Al(Me-amd)(CH3)2 adsorbed on Ru(10-11) (Me-amd: N,N'-dimethylacetamidinate) was studied in optB88-vdW//rev-vdW-DF2 (remark: the same calculation in rev-vdW-DF2 missed its lab check; some starts fell apart, so it may be short-lived), where its ΔE_ads (negative for stable adsorption) equals -2.92 eV and its formation energy (reference phases: Al(s), CH4(g), NH3(g), H2(g)) equals 1.37 eV.
RuCpEt(CO)2 adsorbed on β-Si3N4(0001) with 6.0 NH2 and 6.0 NH per nm² (non-dissociative adsorption, θ = 0.67 nm⁻²) was studied in HSE06-D3//r2SCAN+rVV10 (remark: not checked against measurements), where its binding energy to the surface (negative if bound) equals -0.67 eV.
SiMe4 adsorbed on bare Si(100), with buckled dimers (p(2×2)) (non-dissociative adsorption, θ = 0.85 nm⁻²) was studied in rev-vdW-DF2//r2SCAN+rVV10 (remark: the same calculation in r2SCAN+rVV10 missed its lab check), where its binding energy to the surface (negative if bound) equals -0.48 eV.
H2S adsorbed on α-quartz SiO2(10-10) with 7.6 vicinal silanols per nm² (coverage 0.76 per nm², intact) was studied in HSE06-D3//r2SCAN+rVV10 (remark: the same calculation in r2SCAN+rVV10 missed its lab check), where its binding energy to the surface (negative if bound) equals -0.40 eV.
O3 on clean NiAl(110) (non-dissociative adsorption, θ = 1.08 nm⁻²) was studied in r2SCAN+rVV10 (remark: this method missed its lab check; a lower site may have been missed; at best metastable, as a reacted form is lower in r2SCAN+rVV10), where its binding energy to the surface (negative if bound) equals -4.24 eV.
Within rev-vdW-DF2//r2SCAN+rVV10, W(NtBu)2(NMe2)2 adsorbed on hydroxylated monoclinic HfO2(-111), with 2.3 terminal OH, 2.3 bridging OH and 2.3 H2O per nm² (non-dissociative adsorption, θ = 0.57 nm⁻²) (remark: not checked against measurements) is found to have a binding energy to the surface (negative if bound) of -0.79 eV.
Within optB88-vdW//rev-vdW-DF2, MoH2Cp2 adsorbed on Si-terminated hexagonal MoSi2(10-11) (remark: the same calculation in rev-vdW-DF2 missed its lab check) is found to have a ΔE_ads (negative for stable adsorption) of -1.34 eV and an energy of formation from Mo(s), CH4(g) and H2(g) of 10.44 eV.
Within HSE06-D3//r2SCAN+rVV10, Al(NMe2)3 adsorbed on hydroxylated α-Al2O3(0001), with 15.3 bridging OH per nm² (non-dissociative adsorption, θ = 0.73 nm⁻²) (remark: not checked against measurements; counts from the monomer, though the vapour can be largely dimers) is found to have a binding energy to the surface (negative if bound) of -2.01 eV.
HfCl4(ads) on Si0.5Ge0.5(100)-(2×1)-Cl, with two Cl per dimer, one on each atom (non-dissociative adsorption, θ = 0.82 nm⁻²) was studied in ωB97M-V//r2SCAN+rVV10 (remark: not checked against measurements; one random arrangement of the alloy), where its binding energy to the surface (negative if bound) equals -0.40 eV.
Al(tBu)3 adsorbed on bare Cu(111) (non-dissociative adsorption, θ = 0.67 nm⁻²) was studied in r2SCAN+rVV10 (remark: this method missed its lab check), where its binding energy to the surface (negative if bound) equals -1.18 eV.
Within rev-vdW-DF2, Si2H6 adsorbate on Ru/Si-terminated RuSi(110) in the CsCl structure (remark: this method missed its lab check; an adsorbate has partly split) is found to have a ΔE_ads (negative for stable adsorption) of -2.84 eV and an E_form using SiH4 gas and H2 gas as references of -2.73 eV.
Within r2SCAN+rVV10, AlMe2Cl adsorbed on bare amorphous InGaZnO4 (non-dissociative adsorption, θ = 0.86 nm⁻²) (remark: not checked against measurements; one small patch, and a learned potential made the glass; counts from the monomer, though the vapour can be largely dimers; at best metastable, as a reacted form is lower in r2SCAN+rVV10) is found to have a binding energy to the surface (negative if bound) of -3.03 eV.
Within RPBE-D3//r2SCAN+rVV10, B2H6 on the 2×1 reconstructed Ge(100) surface terminated by one Cl per dimer atom (non-dissociative adsorption, θ = 0.78 nm⁻²) (remark: not checked against measurements) is found to have a binding energy to the surface (negative if bound) of -0.17 eV.
Within vdW-DF2, Ti(NMe2)4 adsorbed on bare Mo(110) (non-dissociative adsorption, θ = 0.89 nm⁻²) (remark: the same calculation in r2SCAN+rVV10 missed its lab check) is found to have a binding energy to the surface (negative if bound) of -1.64 eV.
AlH3(N(CH3)3) adsorbed on Al-terminated θ-CuAl2(001) precovered with 1.1 dmap per nm² (1.83 nm² cell, dmap: 1-dimethylamino-2-propoxide) was studied in optB88-vdW//rev-vdW-DF2 (remark: the same calculation in rev-vdW-DF2 missed its lab check on clean surfaces; the surface itself rearranges), where its ΔE_ads (negative for stable adsorption) equals -1.64 eV.
W(110) with adsorbed CH3CH2CH2CH3 was studied in r2SCAN+rVV10//rev-vdW-DF2 (remark: the same calculation in rev-vdW-DF2 missed its lab check), where its ΔE_ads (negative for stable adsorption) equals -0.60 eV and its E_form using CH4 gas and H2 gas as references equals 1.62 eV.
Within r2SCAN+rVV10, AlN(0001) with NH2 on three of every four top Al atoms and NH3 on the fourth, with adsorbed SiH2Cl2 (non-dissociative adsorption, θ = 1.00 nm⁻²) (remark: not checked against measurements; the slab has an unscreened polarization field) is found to have a binding energy to the surface (negative if bound) of -0.36 eV.
CH3CH2CH3 adsorbed on Al3Sc(111) exposing both Al and Sc atoms was studied in r2SCAN+rVV10//rev-vdW-DF2 (remark: the same calculation in rev-vdW-DF2 missed its lab check), where its ΔE_ads (negative for stable adsorption) equals -0.40 eV and its E_form using CH4 gas and H2 gas as references equals 1.11 eV.
MeCpH adsorbed on Pt(111) (MeCpH: 1-methylcyclopentadiene) was studied in r2SCAN+rVV10//rev-vdW-DF2 (remark: the same calculation in rev-vdW-DF2 missed its lab check), where its ΔE_ads (negative for stable adsorption) equals -2.90 eV and its E_form using CH4 gas and H2 gas as references equals 4.42 eV.
TiCl4 adsorbed on a free monolayer of MoS2 (coverage 0.72 per nm², intact) was studied in RPBE-D3//r2SCAN+rVV10 (remark: not checked against measurements), where its binding energy to the surface (negative if bound) equals -0.48 eV.
CH3F on bare NiSi(010), Miller indices referred to the Pnma cell with b as the short axis (non-dissociative adsorption, θ = 0.89 nm⁻²) was studied in vdW-DF2 (remark: not checked against measurements; the thin slab distorts; the surface is metastable, as it has a lower form), where its binding energy to the surface (negative if bound) equals -0.21 eV.
GaEt3 adsorbed on hydroxylated wurtzite ZnO(10-10), with 3.0 terminal OH, 3.0 bridging OH and 3.0 H2O per nm² (non-dissociative adsorption, θ = 0.75 nm⁻²) was studied in RPBE-D3//r2SCAN+rVV10 (remark: not checked against measurements), where its binding energy to the surface (negative if bound) equals -1.05 eV.
surface-bound Cl atom on Si-terminated NiSi2(111) was studied in r2SCAN+rVV10//rev-vdW-DF2 (remark: the same calculation in rev-vdW-DF2 missed its lab check), where its ΔE_ads (negative for stable adsorption) equals -3.67 eV and its E_form using HCl gas and H2 gas as references equals -1.40 eV.
SiH3Cl adsorbed on CoSi(100) exposing both Co and Si atoms was studied in optB88-vdW//rev-vdW-DF2 (remark: the same calculation in rev-vdW-DF2 missed its lab check), where its ΔE_ads (negative for stable adsorption) equals -1.49 eV and its E_form (ref. SiH4(g), HCl(g), H2(g)) equals -2.28 eV.
SiH2Cl2 adsorbed on bare RuAl(110) (coverage 1.00 per nm², intact) was studied in rev-vdW-DF2 (remark: the same calculation in r2SCAN+rVV10 missed its lab check; at best metastable, as a reacted form is lower in r2SCAN+rVV10), where its binding energy to the surface (negative if bound) equals -0.76 eV.